Calculated properties

cubic PbPdHf in No. 216; MACE-MPA-0 (machine-learned potential); energy of formation: -0.42 eV/atom
orthorhombic GaInSe2 in No. 74; PET-OMat-S (machine-learned potential); energy of formation: -0.40 eV/atom